First-principles data

* Ni3Al7 (Im-3m): r2SCAN 450 nm reflectance 56 %, 550 nm reflectance 61 %, 633 nm reflectance 59 %, 650 nm reflectance 57 %
* Zr3Ir2PdZn2Al (Amm2): r2SCAN 450 nm reflectance 54 %, 550 nm reflectance 56 %, 633 nm reflectance 51 %, 650 nm reflectance 51 %
* Y3CuAl3Ge2 (P-62m): r2SCAN 450 nm reflectance 55 %, 550 nm reflectance 50 %, 633 nm reflectance 57 %, 650 nm reflectance 57 %
* Ta2NiSi (Amm2): r2SCAN 450 nm reflectance 45 %, 550 nm reflectance 47 %, 633 nm reflectance 51 %, 650 nm reflectance 51 %
* MgPt4Zn2Ge (P4/mmm): r2SCAN 450 nm reflectance 49 %, 550 nm reflectance 49 %, 633 nm reflectance 56 %, 650 nm reflectance 57 %
* Zr3RhPd2 (Cmmm): r2SCAN 450 nm reflectance 37 %, 550 nm reflectance 50 %, 633 nm reflectance 61 %, 650 nm reflectance 62 %
* La3Zn2In3 (Immm): r2SCAN 450 nm reflectance 57 %, 550 nm reflectance 62 %, 633 nm reflectance 63 %, 650 nm reflectance 62 %
* V3W2Mo3 (Immm): r2SCAN 450 nm reflectance 56 %, 550 nm reflectance 58 %, 633 nm reflectance 59 %, 650 nm reflectance 60 %
* BaAu4Ga4 (P42/nmc): r2SCAN 450 nm reflectance 63 %, 550 nm reflectance 65 %, 633 nm reflectance 65 %, 650 nm reflectance 65 %
* Ca2PtCu3Ge4 (P-4m2): r2SCAN 450 nm reflectance 34 %, 550 nm reflectance 63 %, 633 nm reflectance 71 %, 650 nm reflectance 72 %
* Hf8C3N3S2 (P-3m1): r2SCAN 450 nm reflectance 47 %, 550 nm reflectance 59 %, 633 nm reflectance 63 %, 650 nm reflectance 64 %
* HfZrBi (Pnma): r2SCAN 450 nm reflectance 46 %, 550 nm reflectance 50 %, 633 nm reflectance 50 %, 650 nm reflectance 51 %
* ScRu2Sn2 (Pmmn): r2SCAN 450 nm reflectance 42 %, 550 nm reflectance 43 %, 633 nm reflectance 50 %, 650 nm reflectance 50 %
* HfBeB (P-6m2): r2SCAN 450 nm reflectance 24 %, 550 nm reflectance 61 %, 633 nm reflectance 62 %, 650 nm reflectance 62 %
* Ca3Ag4Bi4 (Immm): r2SCAN+rVV10 450 nm reflectance 52 %, 550 nm reflectance 49 %, 633 nm reflectance 46 %, 650 nm reflectance 46 %
* HfZr5Ru6 (Immm): r2SCAN 450 nm reflectance 48 %, 550 nm reflectance 49 %, 633 nm reflectance 54 %, 650 nm reflectance 54 %